Computed values

LAK on r2SCAN geometries run on a-InGaZnO4 (cooling rate 270 K/ps), Ga atom (bonded to 4 O; 3.19 Å from the defect) at an O vacancy (charge 0; the missing O was bonded to 2 In and 1 Zn; nearest metals Zn at 1.7 Å, In at 1.8 Å, In at 2.3 Å, Ga at 3.2 Å and Ga at 3.2 Å) (remark: such values missed their lab check; a learned potential made the glass) finished: quadrupole coupling C_Q of ⁷¹Ga = -14.6 MHz